Simulation summary

[optB88-vdW//r²SCAN+rVV10] bare W(110), reaction HfCp(NMe2)3 → C11H22HfN3* + H* (by C-H scission; HfCp(NMe2)3 = (cyclopentadienyl)tris(dimethylamido)hafnium) at a full inhibitor layer of hexanethiol (bound by HexSH → C6H13S* + ½ H2; 6.1 per nm²), less one molecule per cell,, 1.48 nm² cell (remark: not checked against measurements; from a constrained structure, not a true saddle; the inhibitors move aside, over an unknown barrier; the reference layer relaxed to a lower form): transition-state energy (relative to the separated reactants) = 5.22 eV, activation barrier (from the adsorbed state) = 6.26 eV, shift of the transition-state energy by the inhibitor (inhibited less uninhibited surface, each at its best site) = 7.74 eV
[r²SCAN] LuIr3B2 (space group P6/mmm, #191) (remark: not checked against measurements; the lattice has imaginary phonons at 295 K in one or more functionals): share of the projected density of states at the Fermi level (Lu s orbitals) = 3 %, share of the projected density of states at the Fermi level (Lu d orbitals) = 11 %, share of the projected density of states at the Fermi level (Ir s orbitals) = 4 %, share of the projected density of states at the Fermi level (Ir p orbitals) = 3 %, share of the projected density of states at the Fermi level (Ir d orbitals) = 60 %, share of the projected density of states at the Fermi level (B s orbitals) = 3 %
[LAK on r²SCAN geometries] amorphous Ga2O3, O atom (bonded to 3 Ga at 1.89 to 1.92 Å), defect-free, quenched sample 1 (remark: such values missed their lab check; a learned potential made the glass): quadrupole coupling C_Q of ¹⁷O = 6.94 MHz
[r²SCAN] amorphous In-Ga-Zn oxide (In:Ga:Zn = 2:1:1), Ga atom (bonded to 5 O; 3.90 Å from the defect) at an O vacancy (charge 0; the missing O was bonded to 4 In; nearest metals In at 1.7 Å, In at 1.9 Å, In at 2.4 Å, In at 2.7 Å and In at 3.6 Å) (remark: not checked against measurements; a learned potential made the glass; with the core hole its sign may differ): initial-state Ga 1s binding-energy shift (relative to its element's mean in the defect-free film) = -0.18 eV, initial-state Ga 1s binding-energy shift (relative to the same atom without the defect) = 0.18 eV
[PBE0-D3(BJ)//ωB97X-D3(BJ)] gas-phase dissociative ionization e⁻ + ZrCl(NMe2)2 → ZrCl(NMe2)⁺ + NMe2 + 2 e⁻ (remark: not checked against measurements): thermochemical threshold energy at 0 K = 10.09 eV
[RPBE//rev-vdW-DF2] *HCOOH → *COOH + *H on Mo(110) predosed with fluorine to 10.7 atoms nm⁻², lateral cell area: 1.12 nm² (remark: the layer has a lower arrangement that the search missed; the barrier may be too high, as the path starts above the reactants' lowest state; the layer rearranges into a higher form than its reference, and a lower one may exist; any barrier to entering the layer is left out): energy of the transition state relative to the gas-phase reactant = 0.05 eV
[B2GP-PLYP-D3(BJ)//ωB97X-D3(BJ)] gas-phase reaction e + FeCl2(CO) → FeCl(CO) + Cl⁺ + 2e (remark: not checked against measurements; spin-contaminated): thermochemical threshold energy at 0 K = 16.69 eV
[PBE0-D3(BJ)//ωB97X-D3(BJ)] gas-phase DEA pathway of B(CF3)3 with B(CF3)2⁻ as the ionic fragment and CF3 as the neutral fragment (remark: not checked against measurements; a ground state's spin is unsure): thermochemical threshold energy at 0 K = 1.92 eV
[r²SCAN+rVV10] a free-standing (011) film of 16 cation layers cut from monoclinic (P21/c) Hf0.5Zr0.5O2, Hf and Zr in alternate planes, bare (remark: not checked against measurements): effective coordination number in cation layer 1 (counted from the face with the higher vacuum level) = 5.3, effective coordination number in cation layer 2 (counted from the face with the higher vacuum level) = 6.4, effective coordination number in cation layer 3 (counted from the face with the higher vacuum level) = 6.8, effective coordination number in cation layer 4 (counted from the face with the higher vacuum level) = 6.7, effective coordination number in cation layer 5 (counted from the face with the higher vacuum level) = 6.8, effective coordination number in cation layer 6 (counted from the face with the higher vacuum level) = 6.7
[r²SCAN+rVV10] ZrO2:Ga (Pca2₁, 6.25% cation-site substitution, 1.56% of O sites vacant for charge balance), (111) layer biaxially strained by +1%, one Zr30Ga2O63 quasirandom cell, no configurational averaging: density = 5.921 g/cm³, effective polar phonon frequency = 278 cm-1
[scalar-relativistic LDA] two-atom system of uncharged Li and Lu in free space, lowest state found, head-on (180° c.m. scattering), c.m. energies (remark: not checked against measurements): distance of closest approach (at 1 eV) = 1.832 Å, distance of closest approach (at 3 eV) = 1.575 Å, distance of closest approach (at 10 eV) = 1.267 Å, distance of closest approach (at 30 eV) = 1.007 Å, distance of closest approach (at 100 eV) = 0.735 Å, distance of closest approach (at 300 eV) = 0.525 Å
[B2GP-PLYP-D3(BJ)//ωB97X-D3(BJ)] gaseous ZrClBr2, name: dibromochlorozirconium (remark: not checked against measurements; a ground state's spin is unsure): adiabatic electron affinity = 1.38 eV, anion vertical detachment energy = 1.65 eV
[ωB97X-D3(BJ)] gaseous C3F8, name: octafluoropropane: Hirshfeld charge on each F atom = -0.06 e, least positive Hirshfeld charge on one C atom = 0.09 e, most positive Hirshfeld charge on one C atom = 0.20 e
[LAK] CaRh2Ge2 (space group I4/mmm, #139) (remark: not checked against measurements): ballistic conductance per area (across the (001) plane) = 0.487 ×10¹⁵ S/m², ballistic conductance per area (across the (100) plane) = 0.368 ×10¹⁵ S/m², ballistic conductance per area (across the (110) plane) = 0.368 ×10¹⁵ S/m², ballistic conductance per area (across the (101) plane) = 0.392 ×10¹⁵ S/m², ballistic conductance per area (across the (111) plane) = 0.376 ×10¹⁵ S/m², ballistic conductance per area (mean over all planes) = 0.408 ×10¹⁵ S/m²
[ωB97M(2)//PBE0-D3(BJ)] gas-phase reaction BiH2(SMe) → BiH2 + SMe (remark: not checked against measurements): bond dissociation enthalpy at 298 K = 208.5 kJ/mol
[r²SCAN+rVV10 with HSE06 band edges] ZnTe, point defect Ru_i, under the most favourable growth conditions for the dopant, Δμ_Ru = 0 eV relative to the elemental phase (remark: a lower state may be missing; not checked against measurements): formation energy with Fermi level at valence band top (charge +2) = 1.82 eV, formation energy with Fermi level at valence band top (charge +1) = 2.16 eV, formation energy with Fermi level at valence band top (charge 0) = 2.93 eV, formation energy with Fermi level at valence band top (charge -1) = 5.14 eV, formation energy with Fermi level at valence band top (charge -2) = 7.13 eV, formation energy with Fermi level at valence band top (charge -3) = 10.44 eV
[HSE06 on r²SCAN geometries] BAs (space group F-43m, #216), shear displacement of 1/6[11-2] across the (111) slip plane, glide set, electron-doped to 2×10²⁰ e⁻/cm³ (remark: not checked against measurements): unstable stacking fault energy (relaxed only along the normal) = 2605 mJ/m², fault energy after the whole slip (relaxed only along the normal) = 58.7 mJ/m²
[binary-encounter-Bethe (BEB) theory on Hartree-Fock orbitals with an ωB97M-V threshold] gaseous Se(NH2)(NEtMe), name: amido(ethylmethylamido)selenium (remark: not checked against measurements): peak total electron-impact ionization cross section = 16.9 Å², electron energy at the peak of the ionization cross section = 72 eV
[r²SCAN-D4/SMD//B3LYP-D4] Si-O bond-breaking step for hydridosilsesquioxane (cluster model SiH3-OSiH3) reacting with the HF/H3O⁺ pair in water, 3 additional explicit water molecules, 1 M preassociated etchant, associative pathway (remark: this method missed its lab check; in ωB97M-V/SMD it lies below a neighboring minimum, so is no barrier from that side): Gibbs energy of the first transition state relative to the separated reactants (Si-F forms and 2 H transfers, 25 °C) = 53.7 kJ/mol, Gibbs energy of the second transition state relative to the separated reactants (H transfer, 25 °C) = 48.8 kJ/mol
[r²SCAN] SiC (polytype 4H, P63mc) with 3.8×10²⁰ cm⁻³ of Ge impurities at 0.781% occupancy of the Si sublattice, ordered array of neutral impurities on hexagonal (h) sites, 4 nearest-neighbor C, pure host's r2SCAN lattice, local symmetry 3m, spin-orbit coupling neglected (remark: not checked against measurements; another form is close in energy, and other methods may prefer it): number of free carriers per dopant in the host's bands = 0.00
[PBEsol on rescaled r²SCAN geometries] Nb (space group Im-3m, #229), unsupported (110) film with a thickness of 2.35 nm, made, 10-monolayer film, J ∥ [1-1-1], 300 K (remark: not checked against measurements): ballistic conductance per width = 44.9 G₀/nm, ballistic conductance per cross-sectional area = 1.50 ×10¹⁵ S/m², ratio to the bulk's ballistic conductance per area = 0.781, ratio to the bulk's conductivity (at the same constant relaxation time) = 0.646
[PBE0-D3(BJ)/SMD//B3LYP-D4 with 12 explicit outer waters] reaction [Co(C6H6O7)(H2O)3](aq) ⇌ [Co(C6H5O7)(H2O)3]⁻(aq) + H⁺(aq), ligand, in any protonation state: citrate (remark: the same calculation in ωB97M-V/SMD missed its lab check; the method's mean absolute error on like measurements is 2.2 log units): pKa at 25 °C = 3.1
[ωB97M-V//ωB97X-D3(BJ)] gas-phase dissociative ionization e⁻ + GeCl3(NHtBu) → GeCl3 + NHtBu⁺ (rearranged) + 2 e⁻ (remark: not checked against measurements): thermochemical threshold energy at 0 K = 8.29 eV
[ωB97M-V//ωB97X-D3(BJ)] gaseous SiCl(OH2), name: aquachlorosilicon (remark: not checked against measurements): adiabatic ionization energy = 6.07 eV
[PBEsol] rutile-structured TiO2 with 2 scandium substituted for titanium and 1 missing oxygen atom per 8 formula units, lowest-energy arrangement considered, (101) film with in-plane lattice parameters fixed to those of RuO2, SG P1 (remark: not checked against measurements): calculated band gap = 2.33 eV
[HSE06 on r²SCAN geometries] amorphous InGaZnO4 quenched at 3 K/ps, Zn atom (bonded to 4 O; 3.93 Å from the defect) at an O vacancy (charge 0; the missing O was bonded to 1 Ga and 3 Zn; nearest metals Ga at 1.6 Å, Zn at 1.8 Å, Zn at 1.8 Å, Zn at 3.1 Å and Ga at 3.4 Å) (remark: such values missed their lab check; a learned potential made the glass; the sign means little, as η is near 1): quadrupole coupling C_Q of ⁶⁷Zn = -20.1 MHz
[optB88-vdW//rev-vdW-DF2] SiBr3CH3(ads) → SiBr2CH3(ads) + Br(ads) on Si-terminated Mo3Si(110) (remark: the same calculation in rev-vdW-DF2 missed its lab check; an adsorbed state has a lower form, perhaps behind a barrier; DFT didn't follow the whole path): activation barrier from the adsorbed reactant = 0.20 eV
[transition-state theory with Eckart tunneling on ωB97M-V//ωB97X-D3(BJ)] gas-phase ligand exchange Mo(CH2CHCH2)Cp(CO)2 + SiH2Cl2 → MoCpCl(CO)2 + SiH2ClCH2CHCH2 (remark: not checked against measurements; part of the path wasn't followed, so the barrier may be higher): log10 of the reaction probability per collision (100 °C, high-pressure limit) = -26.5, log10 of the reaction probability per collision (200 °C, high-pressure limit) = -22.2, log10 of the reaction probability per collision (300 °C, high-pressure limit) = -19.4, log10 of the reaction probability per collision (400 °C, high-pressure limit) = -17.4
[r²SCAN+rVV10//rev-vdW-DF2] CHOH(ads) → COH(ads) + H(ads) on Si-terminated NbSi2(10-12) (remark: not checked against measurements; the surface itself rearranges): reaction energy (each species adsorbed separately) = -0.05 eV
[r²SCAN ΔSCF on r²SCAN+rVV10 geometries] bare Al(111), Cl atom (bonded to Al of the surface) of the adsorbed product of the step MoCl5 → MoCl4* + Cl*, coverage 0.91 per nm² (remark: not checked against measurements; the product may have lower forms): core-level Cl 2p3/2 binding-energy shift (relative to Cl bonded to H in gaseous HCl, after adding the adsorbate-free surface's work function) = -5.34 eV, initial-state part of the Cl 2p3/2 shift (relative to Cl bonded to H in gaseous HCl, after adding the adsorbate-free surface's work function) = -1.57 eV, final-state (screening) part of the Cl 2p3/2 shift (relative to Cl bonded to H in gaseous HCl, after adding the adsorbate-free surface's work function) = -3.77 eV
[scalar-relativistic PBE0] two-atom system of uncharged Cr and Se in free space, lowest state found, head-on (180° c.m. scattering), c.m. energies (remark: not checked against measurements): distance of closest approach (at 1000 eV) = 0.547 Å, distance of closest approach (at 3000 eV) = 0.3841 Å
[PBEsol] CaAl2Si2 (space group P-3m1, #164), at the r2SCAN equilibrium geometry: mean Fermi velocity = 5.35 ×10⁵ m/s